Computed values

We ran one-shot HSE06 on r2SCAN+rVV10 orbitals and geometries on a free-standing brookite TiO2 nanosheet with (100) faces and 6 cation layers (indexed on a 9.2 × 5.4 × 5.1 Å cell, at -2% biaxial strain, bare) (remark: not checked against measurements; these methods wrongly put other TiO2 phases below rutile) and found that its energy relative to the bulk rutile (P42/mnm) phase without strain is 294.0 meV per cation and its energy of the equally strained crystal that it was cut from relative to the bulk rutile (P42/mnm) phase without strain is -23.2 meV per cation.